Q: What does PBEsol on rescaled r2SCAN geometries give for a self-supporting film (orientation (10-11), thickness 0.41 nm) of VSi2 (vanadium disilicide) in P6222, no. 180 (9 atomic layers, symmetric Si termination, as-cut d_12 = 0.60 Å to the subsurface Si layer)?
A: The max. site magnetic moment is 0.82 Bohr magnetons, the algebraically smallest magnetic moment on any atom (largest moment defined as positive) is -0.01 Bohr magnetons and the net total of the atom-resolved magnetic moments (11-atom cell) is 1.08 Bohr magnetons.

Task: estimate the r2SCAN on rescaled PBEsol geometries result for a free-standing 0.83 nm diameter [111] nanowire of Co in Fm-3m (31 atoms per repeat) (remark: a lower magnetic state may have been missed).
Answer: max. site magnetic moment 2.01 Bohr magnetons, algebraically smallest magnetic moment on any atom (largest moment defined as positive) 1.88 Bohr magnetons and net total of the atom-resolved magnetic moments (31-atom cell) 59.92 Bohr magnetons

Task: estimate the r2SCAN result for (10-10) cleavage through a layer of interstitial B in TaN (tantalum nitride) in P-6m2, no. 187 (WC-type, B at 2.95 atoms/nm² (1 per 4 primitive cells of the plane), neutral cell, cleavage between planes 1.70 Å apart, N outermost on one fracture face and Ta on the other) (remark: r2SCAN probably overstates the clean faces' magnetism).
Answer: maximum atomic moment m_max at a rigid cleavage opening of 0.9 Å 0.20 Bohr magnetons, maximum atomic moment m_max at a rigid cleavage opening of 1.4 Å 0.50 Bohr magnetons, maximum atomic moment m_max at a rigid cleavage opening of 2.2 Å 0.47 Bohr magnetons and maximum atomic moment m_max in the large-separation limit of rigid cleavage 0.45 Bohr magnetons

Task: estimate the r2SCAN result for brittle cleavage along a (111) sheet of P solutes occupying Si lattice sites in Si (silicon) in Fd-3m, no. 227 (3.9 P atoms/nm² (1 per 2 primitive surface cells), charge-neutral supercell, cleaved between atomic layers 2.36 Å apart).
Answer: maximum atomic moment m_max at a rigid cleavage opening of 0.65 Å 0.11 Bohr magnetons, maximum atomic moment m_max at a rigid cleavage opening of 0.9 Å 0.19 Bohr magnetons, maximum atomic moment m_max at a rigid cleavage opening of 1.4 Å 0.24 Bohr magnetons, maximum atomic moment m_max at a rigid cleavage opening of 2.2 Å 0.26 Bohr magnetons and maximum atomic moment m_max in the large-separation limit of rigid cleavage 0.26 Bohr magnetons